{"formula": "Mo3Ag", "sg": "P2/m, monoclinic", "xc": "DFT-PBEsol", "ΔHf [eV atom⁻¹]": 0.37}
{"formula": "In4Al2PAs5", "sg": "P3m1, trigonal", "xc": "DFT-PBEsol", "remark": "without LO-TO splitting", "highest optical phonon frequency at Γ [cm⁻¹]": 417}
{"formula": "Cs4Cu3Ag", "sg": "Pmm2, orthorhombic", "xc": "BEEF-vdW", "volume [Å³ per atom]": 44.6}
{"formula": "BaPbTi2O6", "sg": "Pmm2, orthorhombic", "xc": "PET-OMat-S (machine-learned potential)", "remark": "doubtful: it relaxed to a cell whose proportions differ from the given one's by over 8%", "volume [Å³ per atom]": 14.3}
{"formula": "Al3Zn2Sn", "sg": "P4/mmm, tetragonal", "xc": "SOGGA", "ΔHf [eV atom⁻¹]": 0.09}
{"formula": "K2SbO3F", "sg": "I4mm", "xc": "SevenNet-0 (machine-learned potential)", "elastic stiffness c44 [GPa]": 21.94, "VRH Poisson's ratio": 0.260, "isotropic aggregate VP [km/s]": 5.364, "transverse elastic wave velocity in the polycrystal [km/s]": 3.053, "ΘD (elastic) [K]": 402.7}
{"formula": "LuSnSbO6", "sg": "P312, trigonal", "xc": "DFT-r2SCAN", "conduction-band effective mass [mₑ]": 0.34}
{"formula": "Cd5S4Se", "sg": "Cm", "case": "+4.5% uniaxial strain along [010]", "xc": "DFT-HSE06", "volume [Å³ per atom]": 26.4}
{"formula": "CsAgAsCl6", "sg": "C2, monoclinic", "case": "+1% uniaxial strain along [001], other dimensions held", "xc": "DFT-r2SCAN", "softest optical mode frequency at q = 0 (negative if unstable) [cm⁻¹]": 24.89}
{"formula": "TaW3", "sg": "P2/m", "xc": "r2SCAN+D3(BJ)-ATM", "N(E) within ~0.2 eV of EF [states/eV per atom]": 0.320, "⟨vF⟩ [10⁵ m/s]": 7.843, "Drude plasma energy ħω_p averaged over directions [eV]": 6.491, "ρ × λ (directional average) [10⁻¹⁶ Ω m²]": 11.06}
{"formula": "Sr4PbTeSe4", "sg": "I4/m, tetragonal", "xc": "MACE-MPA-0 (machine-learned potential)", "elastic stiffness c44 [GPa]": 20.17, "max. Γ phonon freq. (computed cell) [cm⁻¹]": 140.5, "ΔH_mix relative to Sr4PbSe5 (I4/m) and Sr4PbTe5 (I4/m) [meV per atom]": 2.529, "VRH Poisson's ratio": 0.242, "isotropic aggregate VP [km/s]": 3.848, "transverse elastic wave velocity in the polycrystal [km/s]": 2.244}
{"formula": "BaMgBiF", "sg": "P4/nmm", "case": "+1% biaxial strain in the (001) plane", "xc": "r2SCAN+D3(BJ)", "volume [Å³ per atom]": 26.6}
{"formula": "La3In2Ga", "sg": "P-3m1, trigonal", "xc": "PET-OMAD-S (machine-learned potential)", "softest optical mode frequency at q = 0 (negative if unstable) [cm⁻¹]": 37.91}
{"formula": "HfSnS4", "sg": "C2/m, monoclinic", "xc": "rVV10", "remark": "doubtful: it relaxed to a cell whose proportions differ from the given one's by over 8%", "calculated bandgap energy [eV]": 0.00}
{"formula": "TaTiW3", "sg": "I4mm", "xc": "rev-vdW-DF2", "remark": "doubtful: it includes the strain energy of another functional's geometry", "ΔHf [eV atom⁻¹]": -0.05}
{"formula": "Zr2BiSb", "sg": "R3m, rhombohedral", "case": "-2.25% uniaxial strain along [0001], other dimensions held", "xc": "DFT-HSE06", "calculated bandgap energy [eV]": 0.00}